| compound | space group | theory | calculated band gap [eV] |
|---|---|---|---|
| Sr4Ti3GeO12 | P4/mmm | r2SCAN | 2.29 |
| ilmenite-type CuVO3 | R-3 | HSE06 with spin-orbit coupling | 1.44 |
| Hf7Pd8Sn4Sb4 | I-4m2 | HSE06 | 0.78 |
| Ti6VZn3Ga6Al12 | R-3 | r2SCAN | 0.00 |